First-principles data

1. CHCHCHC adsorbed on Rh(211): RPBE//rev-vdW-DF2 (remark: the same calculation in rev-vdW-DF2 missed its lab check) formation energy (against CH4(g) and H2(g)) 4.85 eV
2. step in which adsorbed MoO(OH) and adsorbed H react to give adsorbed MoO and adsorbed H2O on Mo(110): RPBE//rev-vdW-DF2 (remark: the saddle is only one stage's, and another may be higher; DFT didn't follow the whole path) activation barrier from the separately adsorbed reactants 1.79 eV
3. As diffusion along the Σ9 (221)[1-10] symmetric tilt grain boundary in fcc Cu: r2SCAN (remark: this method missed its lab check) segregation energy from its most stable site in bulk Cu (negative if bound) -0.46 eV
4. freestanding (001)-oriented Hf0.5Zr0.5O2 thin film 8 cation layers thick, cut from the ferroelectric orthorhombic Pca2_1 phase, polarization along c, alternating Hf and Zr planes, 1 F⁻ adsorbed on the positive surface and as many O replaced by F on the negative surface per 26 Å² cell: one-shot HSE06 on r2SCAN+rVV10 orbitals and geometries (remark: not checked against measurements; rough, as the bare film leaves this phase) energy change from the bare film (per pair of charges put on the faces, taking up HF and giving off H2O, negative if favorable) -1.523 eV
5. gas-phase dissociative attachment (e + Nb(SH)4 → SH⁻ + Nb(SH)3): CCSD(T)//ωB97X-D3(BJ) (remark: not checked against measurements) thermochemical threshold energy at 0 K 1.24 eV
6. gaseous OsMe, name: methylosmium: ωB97M-V without VV10//ωB97X-D3(BJ) (remark: not checked against measurements) mean static electronic polarizability 10.6 Å³
7. (2×2)-O/Ru(0001) (0.25 ML, hcp hollow), surface Ru atom (bonded to 9 Ru, and to O of the adsorbate; 1.2 Å below the adsorbate-free surface's top heavy atom) beside intact adsorbed MeCHO, θ = 0.99 nm⁻²: RPBE ΔSCF on r2SCAN+rVV10 geometries core-level Ru 3d5/2 binding energy (from the Fermi level, calibrated to one measured line) 279.77 eV, core-level Ru 3d5/2 binding-energy shift (relative to the substrate's own line) -0.23 eV
8. c-CH2CH2CH2CH2CH2/Ir(211): detailed balance with unit sticking on optB88-vdW//rev-vdW-DF2 (remark: the same calculation in rev-vdW-DF2 missed its lab check on binding energies) log10 of the desorption rate constant in s⁻¹ (200 °C) 7.3, log10 of the desorption rate constant in s⁻¹ (300 °C) 8.8, log10 of the desorption rate constant in s⁻¹ (400 °C) 9.8